Simulation summary

* trigonal CsTc(SO4)2 (space group P-3): r2SCAN meta-GGA net magnetization 0.13 T
* cubic VCoRuSn (space group F-43m): r2SCAN meta-GGA net magnetization 0.41 T, spin polarization at EF 78 %
* Ba2CeRhO6 (space group Fm-3m): r2SCAN meta-GGA net magnetization 0.078 T, spin polarization at EF -100 %
* Rb2ScU2S6 (space group C2/m): r²SCAN+rVV10 net magnetization 0.18 T, spin polarization at EF 100 %
* orthorhombic TiCuAl (space group Cmcm): r2SCAN meta-GGA net magnetization 0.078 T, spin polarization at EF 3 %
* Hf4Cu2In5 (space group P2/m): r2SCAN meta-GGA net magnetization 0.042 T, spin polarization at EF -12 %
* orthorhombic La2CuAg (space group Amm2): r2SCAN meta-GGA net magnetization 0.037 T, spin polarization at EF 8 %
* rhombohedral Ti2Rh3Sn2 (space group R3m): r2SCAN meta-GGA net magnetization 0.097 T, spin polarization at EF 99 %
* RbHgPd2F8 (space group P-1): r2SCAN meta-GGA net magnetization 0.059 T
* monoclinic Al2PuBr8 (space group C2/c): r²SCAN+rVV10 net magnetization 0.19 T
* monoclinic CeIn3S6 (space group P2_1/m): r2SCAN meta-GGA net magnetization 0.052 T
* monoclinic NaCu4F8 (space group C2/m): r2SCAN meta-GGA net magnetization 0.19 T, spin polarization at EF -100 %
* Y6MgFe2 (space group Immm): r2SCAN meta-GGA net magnetization 0.10 T, spin polarization at EF -20 %
* tetragonal Sr8La (space group I4/mmm): r2SCAN meta-GGA net magnetization 0.015 T, spin polarization at EF 12 %
* triclinic C22H30MnN12O8 (space group P-1): r²SCAN+rVV10 net magnetization 0.089 T
* MnNi12Si3 (space group P4/mmm): r2SCAN meta-GGA net magnetization 0.48 T, spin polarization at EF -51 %
* monoclinic Tl3Cr2HfSe6 (space group C2/m): r2SCAN meta-GGA net magnetization 0.27 T, spin polarization at EF 72 %
* tetragonal Ti5CoNi4 (space group P4/mmm): r2SCAN meta-GGA net magnetization 0.097 T, spin polarization at EF -15 %
* monoclinic Cu3RuF8 (space group C2): r2SCAN meta-GGA net magnetization 0.22 T, spin polarization at EF -100 %
* tetragonal CeEuOS2 (space group P4/nmm): r2SCAN meta-GGA net magnetization 0.75 T, spin polarization at EF 100 %
* cubic nickel (Ni) (space group Fm-3m): r2SCAN meta-GGA net magnetization 0.82 T, spin polarization at EF -76 % [lab value: saturation magnetisation = 0.64 T (0 K)]
* tetragonal NiRh5Zn2B2 (space group P4/mbm): r2SCAN meta-GGA net magnetization 0.14 T, spin polarization at EF -9 %
* trigonal TlNpNbO6 (space group P-31c): r2SCAN meta-GGA net magnetization 0.073 T
* cubic Mo6Mn6C (space group Fd-3m): r2SCAN meta-GGA net magnetization 0.39 T, spin polarization at EF -5 %
* triclinic Mn7F18 (space group P-1): r²SCAN+U net magnetization 0.96 T
* monoclinic KGeVSe3 (space group P2_1/m): r²SCAN+rVV10 net magnetization 0.16 T
* Y2ScPd (space group P4/mmm): r2SCAN meta-GGA net magnetization 0.21 T, spin polarization at EF 25 %
* EuCu2SiS4 (space group I-42m): r2SCAN meta-GGA net magnetization 0.53 T
* monoclinic TlNpBr5 (space group C2/c): r²SCAN+U net magnetization 0.13 T
* monoclinic Y3NiAu (space group C2/m): r2SCAN meta-GGA net magnetization 0.033 T, spin polarization at EF 10 %
* cubic Ba12Pd6Sb (space group Im-3): r2SCAN meta-GGA net magnetization 0.014 T, spin polarization at EF 2 %
* WNi8Pt3 (space group Pm): r2SCAN meta-GGA net magnetization 0.45 T, spin polarization at EF -49 %